First-principles data

lithium gallium tungsten oxide (LiGaW2O8) (space group P2/c) / HSE06+D3 / calculated E_g^dir: 4.87 eV / volumetric mass density: 7.59 g/cm³ / energy above the convex hull of competing phases: 6 meV per atom
Nb-Mo-Mn compound Nb4MoMn (space group P4/mmm) / r²SCAN / volumetric mass density: 8.84 g/cm³ / energy above the convex hull of competing phases: 48 meV per atom / E_coh: 5.78 eV/atom / density of states at the Fermi level: 0.59 per eV per atom
ilmenite LiNbO3, temperature: 300 / Boltzmann equation in the hybrid HSE06 / average fractional linewidth Γ/ω at room temperature from the HSE06 phonon BTE: 14.77 %
LaZnPO (space group P4/nmm) / full matrix elements in PBEsol, on HSE06's bands / mobility of electrons from a full-matrix-element calculation: 170 cm2/V·s
NiFeO(PO4) (space group Pnma) / r2SCAN+U / B_0: 153 GPa
Ag2MnGeTe4(001) (space group I-42m) / r²SCAN / IP: 5.09 eV
CaCl2-type PtO2 / r²SCAN / net magnetic moment μ: 0.00 μB/atom
aluminum vanadium oxide (Al2VO5) (space group Cmcm), (011)-oriented surface / r²SCAN / IP: 4.79 eV